First-principles data

At the r2SCAN with semicore states level, an O atom (bonded to 1 Ga and 3 Zn at 1.84 to 2.20 Å) in amorphous In-Ga-Zn oxide (In:Ga:Zn = 1:3:6) (defect-free, quenched sample 2) (remark: such values missed their lab check; a learned potential made the glass) shows a C_Q (e²qQ/h) of ¹⁷O of 3.34 MHz. At the r²SCAN level, an O atom (bonded to 2 In, 1 Ga and 1 Zn at 1.94 to 2.35 Å) in a-InGaZnO₄ model prepared by cooling at 3 K/ps (quenched, defect-free, sample ID 5) (remark: such values missed their lab check; a learned potential made the glass) shows a C_Q (e²qQ/h) of ¹⁷O of 2.42 MHz and an asymmetry parameter η of the electric field gradient tensor of 0.70. According to HSE06 on r2SCAN geometries, an O atom (bonded to 2 In and 1 Zn; 2.81 Å from the defect) at interstitial H (charge -1; as H on metal; nearest metals Zn at 1.7 Å, In at 1.9 Å, Zn at 2.5 Å, Zn at 3.2 Å and In at 3.3 Å) in amorphous indium-zinc oxide (1:1 In:Zn) (remark: such values missed their lab check; a learned potential made the glass; usually not the lowest form at this charge) has a C_Q (e²qQ/h) of ¹⁷O of 5.05 MHz. According to HSE06 on r2SCAN geometries, an O atom (bonded to 2 In and 2 Ga; 2.74 Å from the defect) at an O vacancy holding two H (charge 0; as two H on metals; the missing O was bonded to 3 In; nearest metals In at 2.1 Å, In at 2.1 Å, In at 2.1 Å, Ga at 3.2 Å and Zn at 3.7 Å) in amorphous In-Ga-Zn oxide (In:Ga:Zn = 1:2:1) (remark: such values missed their lab check; a learned potential made the glass) has a C_Q (e²qQ/h) of ¹⁷O of -2.37 MHz. According to HSE06 on r2SCAN geometries, an O atom (bonded to 4 Zn; 2.41 Å from the defect) at interstitial H (charge -1; as H on metal; nearest metals Zn at 1.7 Å, In at 1.9 Å, Zn at 2.6 Å, Zn at 2.8 Å and Zn at 3.2 Å) in amorphous indium-zinc oxide (1:3 In:Zn) (remark: such values missed their lab check; a learned potential made the glass; usually not the lowest form at this charge) has a C_Q (e²qQ/h) of ¹⁷O of -1.25 MHz. At the r²SCAN level, an O atom (bonded to 3 In and 1 Ga; 2.60 Å from the defect) at an O vacancy (charge 0; the missing O was bonded to 2 In and 2 Ga; nearest metals In at 2.1 Å, In at 2.1 Å, Ga at 2.1 Å, Ga at 2.4 Å and In at 3.5 Å) in a-In–Ga–Zn–O with cation ratio In:Ga:Zn = 3:2:1 (remark: such values missed their lab check; a learned potential made the glass) shows a C_Q (e²qQ/h) of ¹⁷O of -3.55 MHz and an asymmetry parameter η of the electric field gradient tensor of 0.34. According to LAK on r2SCAN geometries, an O atom (bonded to 1 In, 1 Ga and 1 Zn; 1.77 Å from the defect) at interstitial H (charge -1; as a hydroxyl; nearest metals Zn at 2.4 Å, Zn at 2.5 Å, In at 2.6 Å, In at 2.8 Å and In at 3.0 Å) in a-In–Ga–Zn–O with cation ratio In:Ga:Zn = 2:1:1 (remark: such values missed their lab check; a learned potential made the glass; metals trap two of the electrons, and in HSE06 such forms are almost never as stable as charge +1) has a C_Q (e²qQ/h) of ¹⁷O of 3.37 MHz. According to LAK on r2SCAN geometries, an O atom (bonded to 1 In and 3 Zn; 3.99 Å from the defect) at interstitial H (charge +1; as a hydroxyl; nearest metals Zn at 2.4 Å, Zn at 2.5 Å, In at 2.6 Å, Zn at 2.7 Å and Zn at 3.0 Å) in a-In–Ga–Zn–O with cation ratio In:Ga:Zn = 1:3:2 (remark: such values missed their lab check; a learned potential made the glass) has a C_Q (e²qQ/h) of ¹⁷O of -2.82 MHz. At the r²SCAN level, an O atom (bonded to 2 In and 1 Zn; to 3 In and 1 Zn without the defect; 3.99 Å from the defect) at an O vacancy holding one H (charge +1; as H on metal; the missing O was bonded to 4 In and 1 Zn; nearest metals Zn at 1.9 Å, In at 2.4 Å, In at 2.6 Å, In at 2.8 Å and In at 2.8 Å) in amorphous In-Zn oxide (In:Zn = 5:1) (remark: such values missed their lab check; a learned potential made the glass) shows a C_Q (e²qQ/h) of ¹⁷O of 4.18 MHz and an asymmetry parameter η of the electric field gradient tensor of 0.61. At the LAK on r2SCAN geometries level, an O atom (bonded to 2 Ga and 1 Zn; 2.77 Å from the defect) at an O vacancy holding one H (charge -1; as H on metal; the missing O was bonded to 2 Ga and 1 Zn; nearest metals Zn at 1.7 Å, Ga at 1.8 Å, Ga at 2.6 Å, Zn at 2.9 Å and In at 3.2 Å) in a-In–Ga–Zn–O with cation ratio In:Ga:Zn = 2:1:2 (remark: such values missed their lab check; a learned potential made the glass; it may ionize in a larger cell; metals trap two of the electrons, and in HSE06 such forms are almost never as stable as charge +1; includes a lasting rearrangement of the glass) shows a C_Q (e²qQ/h) of ¹⁷O of 4.49 MHz. At the LAK on r2SCAN geometries level, an O atom (bonded to 3 Ga at 1.82 to 2.06 Å) in amorphous gallium-zinc oxide (2:1 Ga:Zn) (quenched, defect-free, sample ID 1) (remark: such values missed their lab check; a learned potential made the glass) shows a C_Q (e²qQ/h) of ¹⁷O of 4.98 MHz. According to LAK on r2SCAN geometries, an O atom (bonded to 4 In; 3.02 Å from the defect) at an O vacancy holding two H (charge 0; as two H on metals; the missing O was bonded to 4 In; nearest metals In at 2.1 Å, In at 2.4 Å, In at 2.7 Å, In at 2.8 Å and In at 3.5 Å) in In₂O₃ (amorphous) (remark: such values missed their lab check; a learned potential made the glass; includes a lasting rearrangement of the glass) has a C_Q (e²qQ/h) of ¹⁷O of 1.63 MHz. At the HSE06 on r2SCAN geometries level, an O atom (bonded to 1 Ga and 3 Zn at 1.87 to 2.14 Å) in amorphous gallium-zinc oxide (1:2 Ga:Zn) (quenched, defect-free, sample ID 1) (remark: such values missed their lab check; a learned potential made the glass) shows a C_Q (e²qQ/h) of ¹⁷O of 3.40 MHz. At the LAK on r2SCAN geometries level, an O atom (bonded to 2 Ga and 1 Zn; 3.27 Å from the defect) at an O vacancy holding one H (charge +1; as H on metal; the missing O was bonded to 1 Ga and 3 Zn; nearest metals Zn at 1.7 Å, Zn at 1.8 Å, Zn at 2.6 Å, Ga at 3.2 Å and Ga at 3.2 Å) in amorphous Ga-Zn oxide (Ga:Zn = 1:1) (remark: such values missed their lab check; a learned potential made the glass; includes a lasting rearrangement of the glass) shows a C_Q (e²qQ/h) of ¹⁷O of 5.30 MHz. According to LAK on r2SCAN geometries, an O atom (bonded to 4 Zn; 3.64 Å from the defect) at an O vacancy holding one H (charge +1; as H on metal; the missing O was bonded to 1 Ga and 2 Zn; nearest metals Zn at 1.9 Å, Ga at 1.9 Å, Zn at 2.3 Å, Zn at 3.5 Å and In at 3.6 Å) in amorphous In-Ga-Zn oxide (In:Ga:Zn = 1:1:4) (remark: such values missed their lab check; a learned potential made the glass; the sign means little, as η is near 1) has a C_Q (e²qQ/h) of ¹⁷O of -2.06 MHz. According to LAK on r2SCAN geometries, an O atom (bonded to 2 In and 1 Ga at 1.84 to 2.12 Å) in amorphous indium-gallium oxide (1:1 In:Ga) (quenched, defect-free, sample ID 3) (remark: such values missed their lab check; a learned potential made the glass) has a C_Q (e²qQ/h) of ¹⁷O of 3.38 MHz. At the LAK on r2SCAN geometries level, an O atom (bonded to 4 In; 3.72 Å from the defect) at interstitial H (charge +1; as a hydroxyl; nearest metals Ga at 2.6 Å, In at 2.6 Å, In at 2.6 Å, In at 3.0 Å and Zn at 3.2 Å) in amorphous In-Ga-Zn oxide (In:Ga:Zn = 3:1:1) (remark: such values missed their lab check; a learned potential made the glass) shows a C_Q (e²qQ/h) of ¹⁷O of 2.00 MHz.